Simulation summary

Crystal	Symmetry	System	Method	Result
Ba3 O12 Pb1 Ti4	I4mm	-	DFT (PBE)	cell volume per atom 14 Å³ per atom
Al4 Ti1 (100)	C2/m	10.9 Å slab	DFT (LDA)	surface energy 1.6 J/m^2
1T-platinum diselenide	-	two-dimensional (2D) nanosheet, 2 ML	PBE+D3(BJ)	energy of cleavage 0.7 J/m^2
BP (boron phosphide)	-	two-dimensional (2D) nanosheet	DFT (PBE)	EA 4.3 eV
C4 Ge1 Si3 Sn2	Cm	N-for-C substitution (site 3 of 4), site fraction 1/12	rev-vdW-DF2	average DOS within approximately ±0.4 eV of the Fermi level 0.140 states/eV per atom
Ge1 Sb4 Sn1 Te8	C2/m	-	rev-vdW-DF2	unit-cell edge length a 27.53 Å; b-axis length 4.329 Å; c lattice constant 7.517 Å; mass density 6.327 g cm⁻³; mean distance to the closest neighbouring atom 3.031 Å; cell angle beta (conventional cell) 95.38 deg
monoclinic cobalt monogermanide (100)	-	17.4 Å slab	BLYP	E_vac − E_F 4.2 eV
MoSi2-type Ti2Pd (110)	-	11.0 Å slab	DFT (LDA)	E_vac − E_F 3.9 eV